First-principles data

Crystal	Space group	Method	Reflectance at 450 nm [%]	Reflectance at 550 nm [%]	Reflectance at 633 nm [%]	Reflectance at 650 nm [%]
Ca$_5$LaAu$_6$	#65	DFT (r2SCAN)	28	58	69	69
Nb$_5$Mo$_4$Zn	#123	DFT (r2SCAN)	56	59	63	63